Simulation summary

compound; functional; remark; result
lone In adatom at a square-microfaceted A step on Au(111); transition-state theory on RPBE with r2SCAN+rVV10's prefactor; "the same calculation in r2SCAN+rVV10 missed its lab check on barriers; only a scale, as the barrier is under 3 kT"; "Γ_hop per path for step descent at 25 °C 1e+11 s⁻¹; Γ_hop per path for step descent at 100 °C 1.6e+11 s⁻¹; Γ_hop per path for step descent at 250 °C 2.6e+11 s⁻¹; Γ_hop per path for step descent at 400 °C 3.4e+11 s⁻¹"
adsorbed In monomer at a type-B step (triangular microfacet) on Ir(111); transition-state theory on r2SCAN+rVV10; "this method missed its lab check on barriers; the program warned about an electronic state; only a scale, as the barrier is under 3 kT"; Γ_hop per path for step descent at 400 °C 6.5e+10 s⁻¹
adsorbed Ag monomer at a type-B step (triangular microfacet) on Mg(0001); transition-state theory on RPBE with r2SCAN+rVV10's prefactor; "the same calculation in r2SCAN+rVV10 missed its lab check on barriers; the adatom is metastable, as it's lower once it enters or rearranges the surface"; "Γ_hop per path for step descent at 25 °C 3.4e+09 s⁻¹; Γ_hop per path for step descent at 100 °C 1.2e+10 s⁻¹; Γ_hop per path for step descent at 250 °C 4.9e+10 s⁻¹"
a single Rh adatom at an A step (with a square microfacet) of Re(0001); transition-state theory on RPBE with r2SCAN+rVV10's prefactor; the same calculation in r2SCAN+rVV10 missed its lab check on barriers; "Γ_hop per path for step descent at 25 °C 0.50 s⁻¹; Γ_hop per path for step descent at 100 °C 190 s⁻¹; Γ_hop per path for step descent at 250 °C 170000 s⁻¹; Γ_hop per path for step descent at 400 °C 7.2e+06 s⁻¹"
Pt monomer at a step with a close-packed edge row on Pt(100); transition-state theory on r2SCAN+rVV10; "this method missed its lab check on barriers; the program warned about an electronic state"; "Γ_hop per path for step descent at 25 °C 1.7e-09 s⁻¹; Γ_hop per path for step descent at 100 °C 3e-05 s⁻¹; Γ_hop per path for step descent at 250 °C 2.1 s⁻¹; Γ_hop per path for step descent at 400 °C 1000 s⁻¹"
adsorbed Mg monomer at a type-B step (triangular microfacet) on Zn(0001); transition-state theory on PBEsol with r2SCAN+rVV10's prefactor; "the same calculation in r2SCAN+rVV10 missed its lab check on barriers; only a scale, as the barrier is under 3 kT"; "Γ_hop per path for step descent at 25 °C 1.5e+11 s⁻¹; Γ_hop per path for step descent at 100 °C 2.5e+11 s⁻¹; Γ_hop per path for step descent at 250 °C 4.5e+11 s⁻¹; Γ_hop per path for step descent at 400 °C 6.4e+11 s⁻¹"
lone Zn adatom at a square-microfaceted A step on Ag(111); transition-state theory on RPBE with r2SCAN+rVV10's prefactor; "the same calculation in r2SCAN+rVV10 missed its lab check on barriers; only a scale, as the barrier is under 3 kT"; "Γ_hop per path for step descent at 25 °C 2.6e+11 s⁻¹; Γ_hop per path for step descent at 100 °C 4e+11 s⁻¹; Γ_hop per path for step descent at 250 °C 6.4e+11 s⁻¹; Γ_hop per path for step descent at 400 °C 8.3e+11 s⁻¹"
a single Zr adatom at an A step (with a square microfacet) of Pd(111); transition-state theory on RPBE with PBEsol's prefactor; "the same calculation in r2SCAN+rVV10 missed its lab check on barriers; the adatom is metastable, as it's lower once it enters or rearranges the surface; the slab's magnetism may be an artefact"; "Γ_hop per path for step descent at 25 °C 7.4e-10 s⁻¹; Γ_hop per path for step descent at 100 °C 1.6e-05 s⁻¹; Γ_hop per path for step descent at 250 °C 1.3 s⁻¹; Γ_hop per path for step descent at 400 °C 700 s⁻¹"
a single Sn adatom at a close-packed step of Nb(110); transition-state theory on r2SCAN+rVV10 with PBEsol's prefactor; "this method missed its lab check on barriers; the program warned about an electronic state; the slab's magnetism may be an artefact"; "Γ_hop per path for step descent at 25 °C 6.7e-05 s⁻¹; Γ_hop per path for step descent at 100 °C 0.14 s⁻¹; Γ_hop per path for step descent at 250 °C 820 s⁻¹; Γ_hop per path for step descent at 400 °C 100000 s⁻¹"